Simulation summary

Cu(111) (clean surface), reaction Ru(EtCp)2 → C14H17Ru* + H* (by C-H scission; Ru(EtCp)2 = bis(ethylcyclopentadienyl)ruthenium) at a full inhibitor layer of 1,2,4-triazole (bound by triazole → C2H2N3* + ½ H2; 5.4 per nm²), less one molecule per cell,, 1.48 nm² cell by r²SCAN+rVV10 (remark: an unconfirmed saddle; the inhibitors move aside, over an unknown barrier) => reacting C···H separation at the transition state 1.64 Å, reacting H···Cu separation at the transition state 1.65 Å, reacting C···Cu separation at the transition state 1.96 Å
bare Ru(0001), reaction Ru(tmm)(CO)3 → C7H5O3Ru* + H* (by C-H scission; Ru(tmm)(CO)3 = tricarbonyl(trimethylenemethane)ruthenium) at a full inhibitor layer of p-toluidine (bound by toluidine → C7H8N* + ½ H2; 1.9 per nm²), 1.57 nm² cell by r²SCAN+rVV10 (remark: the inhibitors move aside, over an unknown barrier) => reacting C···H separation at the transition state 1.56 Å, reacting H···Ru separation at the transition state 3.46 Å, reacting C···Ru separation at the transition state 2.10 Å
bare W(110), reaction Hf(NMe2)4 → C8H23HfN4* + H* (by C-H scission; Hf(NMe2)4 = tetrakis(dimethylamido)hafnium) at a full inhibitor layer of (dimethylamino)dimethyl(3,3,3-trifluoropropyl)silane (bound by SiMe2(C2H4CF3)(NMe2) → SiC6H13NF3* + CH3*; 1.3 per nm²), 1.48 nm² cell by r²SCAN+rVV10 (remark: an unconfirmed saddle; the inhibitors move aside, over an unknown barrier) => reacting C···H separation at the transition state 1.71 Å, reacting H···W separation at the transition state 1.90 Å, reacting C···W separation at the transition state 3.04 Å